Computed values

[PBEsol] cubic Sc6B2InSn (space group #225): longitudinal speed of sound in a polycrystal = 6.328 km/s, transverse speed of sound in a polycrystal = 3.925 km/s, elastic Debye temperature = 477.0 K
[PBEsol] Ca2Mn3As2O2 (space group I-4m2): transverse speed of sound in a polycrystal = 3.252 km/s, elastic Debye temperature = 436.3 K
[r2SCAN] triclinic Sb3AsN4O4 (space group #1): calculated band gap = 1.94 eV
[PBEsol] NbRu2 (space group Immm): volume = 14.8 Å³/atom
[HSE06] rhombohedral CaZn2SO6 (space group #148): calculated band gap = 4.68 eV
[SevenNet-l3i5 (machine-learned potential)] rhombohedral Nb2Co3Cu intermetallic (space group #166) (remark: without LO-TO splitting): highest zone-center phonon frequency = 350 cm-1
[HSE06] rhombohedral potassium barium tin iodide K2BaSnI6 (space group #146), +1.6% [11-20] uniaxial strain, lateral dimensions fixed: calculated smallest direct gap = 3.661 eV, energy relative to the unstrained cell = 0.786 meV/atom, uniaxial stress, positive in tension = 0.315 GPa
[PBEsol] rhombohedral Pb3GeS3Se (space group #160): formation energy = -0.46 eV/atom
[r2SCAN] cubic radium scandium bismuth oxide Ra2ScBiO6 (space group #225) (remark: doubtful): mean electron effective mass = 0.55 m_e
[HSE03] orthorhombic zirconium tantalum carbide ZrTa3C4 (space group #65): volume = 11.4 Å³/atom
[PBEsol] nickel orthosilicate spinel, under biaxial strain of +1.6% in the (110) plane, other dimensions fixed: calculated band gap = 0.75 eV
[PBEsol] Li2AgAuS2 (space group C2/m): mean electronic relative permittivity = 6.416, long-wavelength refractive index (mean over directions) = 2.533
[r2SCAN+D4] monoclinic Mg4ZnS2TeSe2 (space group #8): mean electronic relative permittivity = 4.626, long-wavelength refractive index (mean over directions) = 2.151
[PBEsol] orthorhombic silver sulphate (space group #70): formation energy = -0.88 eV/atom; vs observed: formation enthalpy -711.7 kJ/mol (298 K)
[SevenNet-0+D3(BJ) (machine-learned potential)] rhombohedral lithium lanthanum tin oxide LiLaSn2O6 (space group #146) (remark: without LO-TO splitting): highest zone-center phonon frequency = 707 cm-1
[HSE06] wurtzite aluminum arsenide (space group #186), uniaxially strained by +2.4% along [0001]: calculated smallest direct gap = 2.568 eV; vs observed: unstrained AlAs (phase not stated): smallest direct gap 3.13 eV (4 K)
[r2SCAN+D3(BJ)] cubic Ne (neon) (space group #223) (remark: doubtful: two programs disagree under rVV10): volume = 18.4 Å³/atom
[PBEsol+D3] orthorhombic LiSb3O4Cl2 (space group #38): calculated band gap = 1.91 eV
[PBEsol] LiSrAs (space group P-6m2): hole mass (harmonic mean over directions) = 0.504 m_e, shear modulus (Hill average) = 28.91 GPa, Young's modulus (Hill average) = 70.22 GPa, elastic constant C11 = 95.20 GPa, elastic constant C12 = 23.93 GPa
[HSE06] orthorhombic CaS2 (calcium disulfide) (space group #71): volume = 23.5 Å³/atom
[r2SCAN] monoclinic InAl3AsSb3 (space group #8): calculated smallest direct gap = 0.749 eV
[r2SCAN] tetragonal Mg2Sc2Ni intermetallic (space group #139), under biaxial strain of +2% in the (001) plane, other dimensions fixed: density of states within about 0.2 eV of the Fermi level = 0.510 states/eV per atom, energy relative to the unstrained cell = 7.076 meV/atom, mean in-plane stress, positive in tension = 2.770 GPa
[HISS] hexagonal lutetium tantalum arsenide LuTaAs2 (space group #194): density of states within about 0.2 eV of the Fermi level = 0.044 states/eV per atom
[PBE0-1/3] monoclinic magnesium cadmium zinc sulfide MgCd2ZnS4 (space group #6): calculated band gap = 4.16 eV